Relaxed structures from a DFT study of the aqueous oxidation of the Si-Ge bond of Si(OH)3-Ge(SiH3)3 (a cluster model of SiGe) by HO2⁻; 3 further explicit waters, multistep oxidation

They can include metastable forms and fragments. Learned potentials proposed many of the starting structures.

The products' complex (1 Ge, 19 H, 8 O and 4 Si atoms, charge -1, singlet), relaxed in B3LYP-D4 in a continuum of water:
32
pbc="F F F"
O -0.202 -2.745 -0.151
Si 0.587 -1.484 0.575
O -0.321 -0.682 1.611
O 1.915 -2.209 1.252
Ge 0.361 0.828 -1.563
Si 2.103 1.6 -3.017
Si -0.356 2.514 -0.01
Si -1.468 -0.175 -2.758
O 1.188 -0.504 -0.617
O 3.295 -0.396 2.827
O -2.949 -2.792 0.034
O -2.882 -0.479 1.435
O 0.884 0.699 3.443
H -1.187 -2.772 -0.088
H 0.823 1.631 3.187
H 2.486 -1.605 1.783
H 1.594 2.705 -3.87
H 2.572 0.492 -3.889
H 3.25 2.098 -2.214
H -0.478 3.809 -0.733
H -1.675 2.188 0.588
H 0.651 2.669 1.071
H -2.582 -0.51 -1.836
H -1.966 0.783 -3.781
H -1.011 -1.414 -3.439
H 2.472 0.095 3.092
H 3.798 0.232 2.287
H -3.311 -2.631 -0.851
H -3.042 -1.923 0.509
H -1.864 -0.521 1.497
H 0.383 0.189 2.717
H -3.07 0.311 0.907

An intermediate (1 Ge, 19 H, 8 O and 4 Si atoms, charge -1, singlet), relaxed in B3LYP-D4 in a continuum of water:
32
pbc="F F F"
O 1.974 0.447 -0.201
Si 0.646 -0.571 -0.736
O 0.754 0.035 -2.318
O 1.473 -2.045 -0.552
Ge -0.676 0.212 1.148
Si -2.041 2.096 0.605
Si -2.215 -1.456 1.89
Si 0.657 0.816 3.037
O -0.911 -1.411 -1.091
O -1.003 -2.039 -2.424
O 0.358 -4.267 -1.577
O 1.751 3.157 -0.084
O 0.348 2.798 -2.51
H 2.733 0.439 -0.808
H 0.16 -0.456 -2.912
H 2.403 -1.96 -0.297
H -2.738 1.885 -0.692
H -1.247 3.35 0.498
H -3.088 2.324 1.641
H -1.568 -2.796 1.962
H -2.748 -1.158 3.25
H -3.386 -1.567 0.979
H -0.174 1.037 4.254
H 1.635 -0.259 3.362
H 1.426 2.066 2.794
H -0.594 -2.926 -2.26
H 0.937 -4.668 -2.242
H 0.901 -3.554 -1.153
H 1.799 2.167 -0.036
H 1.184 3.415 0.658
H 0.79 3.069 -1.677
H 0.461 1.821 -2.509

An intermediate (1 Ge, 19 H, 8 O and 4 Si atoms, charge -1, singlet), relaxed in B3LYP-D4 in a continuum of water:
32
pbc="F F F"
O 0.454 -1.133 2.278
Si -1.029 -0.786 2.822
O -1.144 0.58 3.692
O -1.484 -2.085 3.69
Ge 0.031 -0.723 -1.681
Si 2.068 -1.975 -1.329
Si -0.318 -1.548 -3.925
Si 1.181 1.279 -2.383
O -2.113 -0.499 1.561
O -2.137 -1.612 0.63
O 1.819 1.044 1.533
O -2.079 1.983 0.25
O -0.312 2.667 2.191
H 1.008 -0.373 1.943
H -0.858 1.426 3.255
H -2.4 -2.148 3.999
H 1.797 -3.419 -1.043
H 2.838 -1.484 -0.144
H 3.061 -1.988 -2.451
H -0.776 -2.973 -3.936
H 0.857 -1.514 -4.853
H -1.394 -0.796 -4.646
H 0.245 2.369 -2.805
H 1.981 1.884 -1.267
H 2.155 1.142 -3.511
H -1.513 -1.292 -0.098
H 1.984 1.126 0.58
H 1.158 1.747 1.733
H -1.656 1.835 -0.61
H -2.16 1.082 0.633
H -0.317 3.598 2.461
H -0.948 2.585 1.432

The reactants' complex (1 Ge, 19 H, 8 O and 4 Si atoms, charge -1, singlet), relaxed in B3LYP-D4 in a continuum of water:
32
pbc="F F F"
O 0.987 0.461 -3.651
Si 0.863 0.64 -2.012
O 2.375 0.553 -1.393
O 0.178 2.119 -1.878
Ge -0.565 -1.046 -1.079
Si -1.365 -2.37 -2.906
Si -2.506 -0.057 -0.099
Si 0.576 -2.551 0.379
O 0.507 1.305 2.258
O 0.889 2.053 3.455
O -0.059 3.161 0.542
O -1.031 -0.632 3.203
O 2.781 0.648 1.212
H 1.395 -0.348 -3.992
H 2.516 0.567 -0.398
H 0.082 2.519 -0.962
H -2.142 -1.531 -3.857
H -2.248 -3.472 -2.437
H -0.227 -2.977 -3.648
H -3.3 -1.065 0.651
H -2.174 1.062 0.815
H -3.363 0.481 -1.19
H 1.572 -3.324 -0.412
H -0.381 -3.518 0.98
H 1.296 -1.858 1.474
H 0.039 2.403 3.771
H 0.161 2.433 1.223
H 0.626 3.836 0.66
H -0.459 0.102 2.822
H -1.915 -0.245 3.268
H 1.891 0.883 1.651
H 3.002 -0.233 1.549
